DFT results

trigonal B2Al4P5As [P3m1] | r²SCAN | theoretical energy band gap 1.0 eV
hexagonal ZrCo3Si2 [P6/mmm] | PBEsol+DMFT | largest paramagnetic-state d-shell local moment at long times 0.104 Bohr magnetons | maximum instantaneous local moment of a d shell 1.379 Bohr magnetons | mass enhancement m*/m 1.234
monoclinic GeSeH2 [Cm] | vdW-DF3-opt2 | theoretical E_g (direct) 2.404 eV
tetragonal HfZrIn [P4/nmm], -3.6% biaxial strain in the (110) plane | LDA (VWN) | density of states within about 0.2 eV of the Fermi energy 0.860 states/eV per atom
monoclinic Na2TlInBr4 [P2/m], -3% uniaxial strain along [100] | HSE06 (remark: without LO-TO splitting) | top zone-centre optical mode 148 1/cm
tetragonal SrNiSi [P4/nmm] | HSE06 | bulk modulus B_0 26 GPa
hexagonal SrHgSi [P63/mmc], +1.6% uniaxial strain along [0001] | SOGGA | volume per atom 25 Å³/atom
Mg3Pt2ZnGa3 [P-62m] | r²SCAN | density of states within about 0.2 eV of the Fermi energy 0.265 states/eV per atom
trigonal ordered Cs0.5K0.5LiTe [P-3m1] | PET-OMAD-S+D3(BJ) (machine-learned potential) (remark: without LO-TO splitting) | top zone-centre optical mode 294 1/cm
antiperovskite Ti3AlC, +2.25% uniaxial strain along [110], other dimensions held | r²SCAN | lowest optical phonon frequency at Γ (imaginary shown as negative) 209.4 1/cm
trigonal Pt3Au2Cu [P-3m1] | r²SCAN | enthalpy of formation 0.0 eV atom⁻¹
ZnPd2Cu [Fm-3m], -0.8% biaxial strain in the (110) plane | r²SCAN | density ρ 10.60 g/cm3 | average nearest-neighbor distance 2.577 Å | d_min(Cu–first shell) 2.578 Å | maximum first-shell Cu–neighbour separation r_max 2.603 Å | strain along the (110) plane normal 0.683 %